Q: What does DFT-r2SCAN give for AcHf4N6 [Cmcm, no. 63]?
A: The density is 11.71 g/cm3, the E_compound − E_competing phases is -70 meV per atom, the cohesive energy per atom is 7.10 eV/atom and the total density of states (TDOS) at EF is 0.13 per eV per atom.

Task: estimate the DFT-r2SCAN result for the (10-10) face of PbCu2SiS4 [P3221, no. 154].
Answer: E_vac − E_VBM 4.93 eV

Task: estimate the r2SCAN+rVV10 result for chalcopyrite cadmium tin arsenide.
Answer: volume 28.0 Å3/atom

Task: estimate the r2SCAN+rVV10 result for the neutral point defect V_Se in CuHg2InSe4 [Cm, no. 8].
Answer: change in total supercell magnetisation on introducing a vacancy 0.00 μ_B

Task: estimate the DFT-r2SCAN result for CdBeSi2N4 [I-4, no. 82].
Answer: density 4.80 g/cm3, E_compound − E_competing phases 180 meV per atom and cohesive energy per atom 5.06 eV/atom

Q: What does DFT-r2SCAN give for Ta2Rh5Ge [P4/mmm, no. 123]?
A: The G is 80 GPa and the Young modulus is 217 GPa.

Q: What does r2SCAN+rVV10 give for the (21-31) face of Y2Rh3Al [R-3m, no. 166]?
A: The WF is 3.46 eV.

Q: What does DFT-r2SCAN give for Fe3ZrO8 [Immm, no. 71]?
A: The volume is 10.7 Å3/atom.

Q: What does r2SCAN+rVV10 give for the (10-12) face of Ba3Bi2MgO9 [P-3m1, no. 164]?
A: The surface energy γ is 1.28 J m-2.

Task: estimate the DFT-r2SCAN result for Ni4Cu3 [I4/mmm, no. 139].
Answer: average energy of a set of vacancies 1.42 eV

Task: estimate the r2SCAN+U result for CrSiF6 [P-1, no. 2].
Answer: formation energy per atom -3.16 eV/atom

Task: estimate the an estimate of Ce³⁺'s light (r2SCAN+U ΔSCF and a learned potential's force constants, scaled to measurement) result for monocalcium aluminate [P21/m, no. 11].
Answer: estimated Ce³⁺ 5d→4f emission energy 3.04 eV

Task: estimate the B3LYP result for Ca7Zn24GeO32 [P1, no. 1].
Answer: formation energy per atom -1.91 eV/atom

Task: estimate the DFT-r2SCAN result for Sc3Fe7B2 [R-3m, no. 166].
Answer: bulk elastic modulus 146 GPa

Q: What does GW (G0W0@r2SCAN) give for calcium scandate [Cmcm, no. 63] (start: r²SCAN)?
A: The calculated energy gap is 5.32 eV.

Task: estimate the DFT-r2SCAN result for the (103) face of BaPtAuSn2 [P4/nmm, no. 129].
Answer: WF 3.63 eV

Task: estimate the DFT-r2SCAN result for the (-111) face of Bi8In3Nb4MoO28 [P1, no. 1] (remark: perhaps lowered by a distortion).
Answer: surface energy γ 0.73 J m-2

Q: What does DFT-r2SCAN give for the (311) face of spinel MgRh2O4?
A: The surface energy γ is 1.94 J m-2.

Q: What does DFT-r2SCAN give for TaIr3Al2 [P4/mmm, no. 123]?
A: The density is 15.83 g/cm3, the E_compound − E_competing phases is -3 meV per atom, the cohesive energy per atom is 7.04 eV/atom and the total density of states (TDOS) at EF is 0.26 per eV per atom.

Q: What does r2SCAN+rVV10 give for Cu2SnBr6 [P21/c, no. 14]?
A: The volume is 27.2 Å3/atom.

Q: What does r2SCAN+rVV10 give for YIn(PO4)2 [I-4m2, no. 119]?
A: The density is 4.77 g/cm3, the E_compound − E_competing phases is 23 meV per atom and the cohesive energy per atom is 5.88 eV/atom.

Q: What does r2SCAN+rVV10 give for Zr7WN8 [Fm-3m]?
A: The bulk elastic modulus is 280 GPa.

Task: estimate the the RPA on the rivals' mixture (on r2SCAN's orbitals) result for ZrGe2O6 [P-31m, no. 162].
Answer: ΔE_RPA relative to the competing phase mixture 50 meV per atom

Task: estimate the DFT-r2SCAN result for the (10-1) surface of Be8Cd8Sn16AsP31 [P1].
Answer: surface energy γ 0.82 J m-2